DFT results

## scandium indium oxide ScInO$_{3}$ (R32, No. 155), +1% (0001) biaxial strain
optB86b-vdW results
average electron effective mass: 0.35 m_e

## InGaSe2 (P3m1), +1.5% biaxial strain in the (0001) plane
optB88-vdW results
remark: doubtful: the gap is so narrow that the bands may be inverted
average electron effective mass: 0.07 m_e

## NaLi$_{2}$CuTiSe$_{4}$ (P-42m, No. 111), -3% (001) biaxial strain
GLLB-SC results
remark: doubtful
average electron effective mass: 1.35 m_e

## GeHfO$_{4}$ (P-6m2, No. 187)
LAK results
average electron effective mass: 0.63 m_e

## TiSiO4 (Cc)
DFT-PBEsol results
remark: doubtful
average electron effective mass: 3.62 m_e

## MoTe$_{4}$Br (P-1, No. 2)
DFT-PBE results
average electron effective mass: 0.44 m_e

## Sr2HfGeO6 (Fm-3m), on the lattice of Sr2HfSnO6
revPBE results
average electron effective mass: 0.33 m_e

## SrCaTi2O6 (P4/mmm)
LAK results
average electron effective mass: 0.63 m_e

## lanthanum scandium aluminum oxide LaScAl$_{2}$O$_{6}$ (P-3m1, No. 164), (10-10)-plane biaxial strain: +1%, cell clamped out of plane
DFT-PBE results
average electron effective mass: 0.41 m_e

## hafnium platinum nickel germanide Hf$_{2}$PtNiGe$_{2}$ (P-4m2, No. 115)
DFT-PBEsol results
remark: doubtful: the gap is so narrow that the bands may be inverted
average electron effective mass: 0.65 m_e

## BaPbZr2O6 (Pmm2), -1.6% uniaxial strain along [001]
LAK results
average electron effective mass: 0.73 m_e

## CsInO2 (P63/mmc), at 4 GPa
DFT (LDA) results
average electron effective mass: 0.30 m_e